We ran LDA on (La, H) co-doped anatase TiO2 (1 La_Ti + 1 H_i in 8 f.u.) (stress-free, lowest-energy arrangement identified) (remark: the same calculation in r2SCAN+rVV10 missed its lab check; the rutile cell is partly reconstructed; these methods wrongly put other TiO2 phases below rutile) and found that its total energy with respect to the rutile phase is -69.2 meV per formula unit. We ran LDA on brookite-type TiO2 with 1 Sr on the Ti sublattice and 1 vacancy on the O sublattice per 16 formula units (stress-free, lowest-energy arrangement identified) (remark: the same calculation in r2SCAN+rVV10 missed its lab check; the rutile cell is partly reconstructed; the rutile cell can't hold a distortion that may lower it; the brookite cell is partly reconstructed; these methods wrongly put other TiO2 phases below rutile; the brookite cell's phonons weren't tested) and found that its total energy with respect to the rutile phase is -60.2 meV per formula unit. We ran r2SCAN+rVV10 on anatase-phase TiO2 with 2 Gd substituted for Ti and 1 O atom removed in a cell of 12 formula units (stress-free, lowest-energy arrangement identified) (remark: this method missed its lab check; the rutile cell is partly reconstructed; the rutile cell can't hold a distortion that may lower it; the anatase cell is partly reconstructed; these methods wrongly put other TiO2 phases below rutile) and found that its total energy with respect to the rutile phase is -64.1 meV per formula unit. We ran LDA on α-PbO2-type TiO2 with 1 Sc for Ti and 1 P for Ti in 8 formula units (lowest arrangement found, stress-free) (remark: the same calculation in r2SCAN+rVV10 missed its lab check; the α-PbO2-type cell is partly reconstructed; these methods wrongly put other TiO2 phases below rutile; the α-PbO2-type cell's phonons weren't tested) and found that its total energy with respect to the rutile phase is -45.5 meV per formula unit. When anatase TiO2 with 1 Gd for Ti and 1 interstitial H in 8 formula units (lowest arrangement found, stress-free) is calculated with PBEsol (remark: the same calculation in r2SCAN+rVV10 missed its lab check; these methods wrongly put other TiO2 phases below rutile), the total energy with respect to the rutile phase is -54.2 meV per formula unit. We ran HSE06 on r2SCAN+rVV10 geometries on anatase TiO2 with 1 N for O and 1 F for O in 16 formula units (lowest arrangement found, stress-free) (remark: the same calculation in r2SCAN+rVV10 missed its lab check; these methods wrongly put other TiO2 phases below rutile) and found that its total energy with respect to the rutile phase is -87.3 meV per formula unit. We ran HSE06 on r2SCAN+rVV10 geometries on α-PbO2-type TiO2 with 1 Te for Ti in 8 formula units (stress-free) (remark: the same calculation in r2SCAN+rVV10 missed its lab check; these methods wrongly put other TiO2 phases below rutile; the α-PbO2-type cell's phonons weren't tested) and found that its total energy with respect to the rutile phase is -14.2 meV per formula unit. When anatase-phase TiO2 with 2 Lu substituted for Ti and 1 O atom removed in a cell of 16 formula units (stress-free, lowest-energy arrangement identified) is calculated with r2SCAN+rVV10 (remark: this method missed its lab check; the rutile cell can't hold a distortion that may lower it; these methods wrongly put other TiO2 phases below rutile), the total energy with respect to the rutile phase is 9.5 meV per formula unit. We ran r2SCAN+rVV10 on α-PbO2-type TiO2 co-doped with 1 Y on Ti sites and 1 F on O sites in 8 formula units (stress-free, lowest-energy arrangement identified) (remark: this method missed its lab check; the α-PbO2-type cell is partly reconstructed; these methods wrongly put other TiO2 phases below rutile; the α-PbO2-type cell's phonons weren't tested) and found that its total energy with respect to the rutile phase is -43.9 meV per formula unit. We ran LDA on α-PbO2-type TiO2 with 1 Sc for Ti and 1 F for O in 8 formula units (lowest arrangement found, stress-free) (remark: the same calculation in r2SCAN+rVV10 missed its lab check; these methods wrongly put other TiO2 phases below rutile; the α-PbO2-type cell's phonons weren't tested) and found that its total energy with respect to the rutile phase is -19.4 meV per formula unit. When α-PbO2-structured TiO2 with 1 Zn_Ti and 1 W_Ti substitutions in 8 formula units (stress-free, lowest-energy arrangement identified) is calculated with HSE06 on r2SCAN+rVV10 geometries (remark: the same calculation in r2SCAN+rVV10 missed its lab check; these methods wrongly put other TiO2 phases below rutile; the α-PbO2-type cell's phonons weren't tested), the total energy with respect to the rutile phase is -13.5 meV per formula unit. We ran LDA on anatase TiO2 co-doped with 2 Sb on Ti and 2 N on O sites per 8 formula units (stress-free, lowest-energy arrangement identified) (remark: the same calculation in r2SCAN+rVV10 missed its lab check; these methods wrongly put other TiO2 phases below rutile) and found that its total energy with respect to the rutile phase is 22.6 meV per formula unit. When (Y, H) co-doped anatase TiO2 (2 Y_Ti + 2 H_i in 8 f.u.) (stress-free, lowest-energy arrangement identified) is calculated with r2SCAN+rVV10 (remark: this method missed its lab check; the anatase cell is partly reconstructed; these methods wrongly put other TiO2 phases below rutile), the total energy with respect to the rutile phase is -38.9 meV per formula unit. We ran PBEsol on the α-PbO2 phase of TiO2 with 2 erbium in place of titanium and 1 oxygen vacancy per 8 formula units (stress-free, lowest-energy arrangement identified) (remark: the same calculation in r2SCAN+rVV10 missed its lab check; the α-PbO2-type cell is probably only metastable; the α-PbO2-type cell is partly reconstructed; these methods wrongly put other TiO2 phases below rutile; the α-PbO2-type cell's phonons weren't tested) and found that its total energy with respect to the rutile phase is -77.2 meV per formula unit. We ran r2SCAN+rVV10 on anatase TiO2 co-doped with 1 Ba on Ti and 2 F on O sites per 16 formula units (stress-free, lowest-energy arrangement identified) (remark: this method missed its lab check; the rutile cell is partly reconstructed; the rutile cell can't hold a distortion that may lower it; these methods wrongly put other TiO2 phases below rutile) and found that its total energy with respect to the rutile phase is -111.5 meV per formula unit. We ran PBEsol on brookite TiO2 (fully optimized at 0 GPa) (remark: the same calculation in r2SCAN+rVV10 missed its lab check; these methods wrongly put other TiO2 phases below rutile; the brookite cell's phonons weren't tested) and found that its total energy with respect to the rutile phase is -41.3 meV per formula unit.